Calculated properties

formula; symmetry; case; theory; remark; result
Si-N bond breaking by H2O (aqueous, Si3N4 cluster model Si(NH2)2F-NHSiH3); -; 1 further explicit water, in pure water, associative path; DLPNO-CCSD(T)/CBS//B3LYP-D4 plus ωB97M-V/SMD solvation; this method missed its lab check; G(product complex) − G(separated reactants) at 25 °C -50.8 kJ/mol
amorphous 2:2:1 indium-gallium-zinc oxide; -; Zn atom (bonded to 5 O at 1.96 to 2.23 Å), no defects, quench #2; LAK on r2SCAN geometries; "such values missed their lab check; a learned potential made the glass"; QCC C_Q for Zn-67 11.1 MHz
4H-SiC slab with SiO2-covered polar surfaces; -; "Si atom (bonded to 2 O at 1.65 to 1.66 Å and 1 C at 1.89 Å; 1.5 Å from the defect's centre; 1.1 Å into the amorphous SiO2 from the interface at the C face (000-1) of 4H-SiC) at an O vacancy (charge 0; 1.7 Å into the amorphous SiO2 from the interface at the C face (000-1) of 4H-SiC) in a stack"; HSE06 ΔSCF; "atoms' shifts narrowly missed their lab check; one small model of the interface; the frozen core made Si's shifts 12% too large in test molecules; includes this model's interface dipole"; Si 2p CLS vs. the mean BE inside defect-free 4H-SiC 0.93 eV
gaseous IrO(acac)(CO); -; acac: acetylacetonate; ωB97M-V//ωB97X-D3(BJ); "the singlet is spin-contaminated, so the true gap may be twice this; strong spin-orbit coupling is left out"; relative energy of the singlet (triplet taken as zero) 27.9 kJ/mol
monoclinic hafnium oxide; P21/c, #14; point defect C_{i}, charge +2, atom: O with 1 C at 1.32 Å and 3 Hf at 2.25 to 2.49 Å, 1.3 Å from the defect; r2SCAN ΔSCF; such values missed their lab check; "ΔE_B(O 1s) relative to the same site in the perfect lattice 3.59 eV; O 1s core-level binding energy shift relative to the average over O sites in the perfect crystal 3.34 eV; O 1s initial-state CLS vs. the equivalent site in defect-free bulk 3.22 eV; final-state contribution to the O 1s core-level shift relative to the same site in the perfect crystal 0.37 eV"
reaction dmbd* → CH3C(CH2)C(CH2)CH2* + H* on Ru(10-15); -; dmbd: 2,3-dimethylbutadiene; r2SCAN+rVV10//rev-vdW-DF2; not checked against measurements; ΔE_rxn (species adsorbed separately) -0.30 eV
reaction CH* → C* + H* on Si-terminated TiSi(210) (axes b < c < a); -; -; RPBE//rev-vdW-DF2; -; activation energy from the adsorbed reactant 1.52 eV
a-SiO2 with a surface OH coverage of 4.1 per nm²; -; "reaction O-H* + HfCp(NMe2)3 → O-Hf(C5H5)(NMe2)2* + HNMe2 (HfCp(NMe2)3 = (cyclopentadienyl)tris(dimethylamido)hafnium) at a full inhibitor layer of methanesulfonic acid (bound by MeSO3H + OH* → CH3SO3* + H2O; 3.4 per nm²), 1.45 nm² surface unit cell"; r2SCAN+rVV10; "not checked against measurements; a spectator ligand has slipped on or left its metal; one patch of a glass that a learned potential made; the slab has a lower form"; "ΔE, separated reactants → adsorbed products 0.55 eV; E(separated products) − E(separated reactants) 1.25 eV"
an O vacancy holding two H in amorphous In-Ga oxide (In:Ga = 1:5); -; 8 sampled sites that can trap electrons, Fermi level at the conduction band minimum; DD-PBE0; "a learned potential made the glass; not checked against measurements"; percentage of sites with q = 0 as the lowest-energy charge state 100 %
reaction Mo(N(CH3)2)2(NH3)* → Mo(HN(CH3)2)(N(CH3)2)(NH2)* on Mo/N-terminated β-Mo2N(001); -; -; rev-vdW-DF2; this method puts whole depositions too far uphill; ΔE_rxn (species adsorbed separately) -0.05 eV
(0001) face of beta-Si3N4 carrying 6.0 NH2 sites and 6.0 NH sites per nm²; -; "band of the rock of CH3 bonded to N (the 2nd highest in wavenumber of 4 such; one mode per cell) at the reacting site after the step N-H* + SiMe3(NMe2) → N-SiMe2(NMe2)* + CH4, 1.5 nm² supercell"; rev-vdW-DF2; "not checked against measurements; the product may have lower forms"; I_IR per cell (E ⊥ surface) 1.5 km/mol
solid Ru(C12H27P)2(C3H5O3)2(CO)2 (C12H27P has SMILES CCCCP(CCCC)CCCC, C3H5O3 has SMILES COCC(=O)[O-]); -; molecular crystal, space group C2/c, 2 formula units per primitive cell; rev-vdW-DF2; -; "Ru-C bond length (avg.) 1.865 Å; Ru-O bond length (avg.) 2.104 Å; Ru-P bond length (avg.) 2.403 Å; shortest nonbonded H...H distance between molecules 2.14 Å; smallest intermolecular O–H separation 2.49 Å; smallest intermolecular C–H separation 2.80 Å"
Ca/Si co-doped rocksalt Al0.67Sc0.33N with 4.17% Ca and 4.17% Si on the cation sites; -; 0 GPa, Al28Sc16Si2Ca2N48 quasirandom supercell, single configuration; r2SCAN+rVV10; -; cell volume normalized per cation site 19.14 Å3
indium arsenide; F-43m, #216; In-site Y at the (111) ISF, charge state 0; HSE06 on r2SCAN geometries (VASP); not checked against measurements; segregation energy at the site closest to the fault plane (negative = bound) -0.102 eV
dimerized Si(100) slab (2×1 reconstruction, one terminal H per dimer atom); -; "band of the bend of SiH bonded to Ru and three Si (the lower in wavenumber of 2 such; one mode per cell) at the reacting site after the step Si-H* + RuCp2 → Si-Ru(C5H5)* + CpH, 1.2 nm² supercell"; PBEsol; "not checked against measurements; the product may have lower forms"; I_IR per cell (E ⊥ surface) 0.3 km/mol
the gas-phase reaction Hf(iBu)(OMe)3 → HfH(OMe)3 + Me2C=CH2; -; -; ωB97M(2)//PBE0-D3(BJ); not checked against measurements; enthalpy of activation at 298 K (one step) 133.1 kJ/mol
clean Co(0001); -; "reaction Mo(NMe2)4 → C8H23MoN4* + H* (by C-H scission; Mo(NMe2)4 = tetrakis(dimethylamido)molybdenum), 0.84 nm² surface unit cell"; rev-vdW-DF2//r2SCAN+rVV10; "r2SCAN+rVV10 missed its lab check on barriers; crowded by its periodic images"; "E_a from the adsorbed state 0.63 eV; apparent barrier (transition state vs. separated reactants) -1.89 eV"
InGaZnO4 in the amorphous phase; -; "O atom (neighbours Ga at 1.88 Å (which has 4 O), Zn at 1.97 Å (4 O), In at 2.06 Å (4 O); 2.78 Å from the defect) at an O vacancy (charge +2; the missing O was bonded to 3 In and 1 Ga; nearest metals Ga at 2.1 Å, In at 2.3 Å, In at 2.4 Å, In at 2.5 Å and Zn at 3.1 Å)"; r2SCAN with a full core hole; "such values missed their lab check; a learned potential made the glass; includes a lasting rearrangement of the glass"; "E_onset(with defect) − E_onset(without defect) for the same atom's O K-edge absorption -0.21 eV; O K-edge XAS centroid shift vs. the same atom in the defect-free structure 0.11 eV"
initial complex of MoOCl3 with Al(CH3)3 on the gas-phase ligand-exchange pathway to MoO(CH3)Cl2 + Al(CH3)2Cl; -; spin multiplicity 2; PW6B95-D3(BJ)//ωB97X-D3(BJ); not checked against measurements; enthalpy change from the free reactants at 298 K -101.6 kJ/mol
clean Mo(110); -; N atom (bonded to 2 C, and to Mo of the surface) of intact adsorbed pyridine, adsorbed at a surface density of 0.89 × 10¹⁴ per cm²; r2SCAN on r2SCAN+rVV10 geometries; -; "ground-state q_Bader(N) -1.25 e; Bader charge of N with the core hole (hole charge included) -1.22 e; Bader electrons gained by the adsorbate upon core-hole creation (overestimates the charge transfer) 0.85"
amorphous indium-zinc oxide (1:3 In:Zn); -; "Zn atom (bonded to 4 O; 3.74 Å from the defect) at an O vacancy holding one H (charge -1; as H on metal; the missing O was bonded to 1 In and 3 Zn; nearest metals Zn at 1.5 Å, Zn at 1.8 Å, In at 2.0 Å, Zn at 2.5 Å and Zn at 3.1 Å)"; HSE06 on r2SCAN geometries; "such values missed their lab check; a learned potential made the glass; it may ionize in a larger cell; metals trap two of the electrons, and in HSE06 such forms are almost never as stable as charge +1"; QCC C_Q for Zn-67 -23.2 MHz
thermal ALD of Ir on Ir(111) from Ir(C2H4)2(acac), then O3, then H2; -; doses: 10 Pa for 2 s then 100 Pa for 10 s then 100 Pa for 10 s, with 5 s purges, acac: acetylacetonate; a mean-field microkinetic model on RPBE//rev-vdW-DF2 (worse than guessing on published processes); "this model missed its lab check; the model has no sink for the precursor's carbon, so any that stays limits growth; etching; that may be false, as this functional puts deposition too far uphill; etching may be this functional's error"; "net growth per cycle (GPC) of Ir at 100 °C -1.5 atoms/nm²; net growth per cycle (GPC) of Ir at 200 °C -5.8e+06 atoms/nm²; net growth per cycle (GPC) of Ir at 300 °C -5.3e+06 atoms/nm²; net growth per cycle (GPC) of Ir at 400 °C -4.9e+06 atoms/nm²"
gaseous Re(OH)3⁻; -; quartet, anion of: trihydroxorhenium; B2GP-PLYP-D3(BJ)//ωB97X-D3(BJ); -; electronic energy of the doublet relative to the quartet 0.07 eV
MoOBr2 adspecies on the Si termination of Mo5Si3(110); -; -; rev-vdW-DF2; this method missed its lab check; "E_ads (negative if bound) -4.36 eV; E_form using solid Mo and HBr, H2O and H2 gases as references -3.43 eV"